Calculations on an In atom (bonded to 6 O; 3.95 Å from the defect) at interstitial H (charge -1; as H on metal; nearest metals Zn at 1.7 Å, Zn at 1.8 Å, Zn at 2.7 Å, Zn at 3.1 Å and Zn at 3.2 Å) in amorphous In-Ga-Zn oxide (In:Ga:Zn = 5:1:6) with r2SCAN meta-GGA (remark: such values missed their lab check, which had only other elements; a learned potential made the glass; usually not the lowest form at this charge) yield a ¹¹⁵In NQCC (C_Q) of 297 MHz and an asymmetry parameter of the nuclear quadrupole interaction of 0.55.

Calculations on vacancy-trapped oxygen in Mo (space group Im-3m) (equilibrium vacancies, 1 bar O2, compound formation excluded) with r2SCAN+rVV10 on rescaled r2SCAN geometries (remark: not checked against measurements) yield a log₁₀ solubility of O (O/host atomic ratio) at 100 °C of -5.7, a log₁₀ solubility of O (O/host atomic ratio) at 400 °C of -4.8 and a log₁₀ solubility of O (O/host atomic ratio) at 800 °C of -4.4.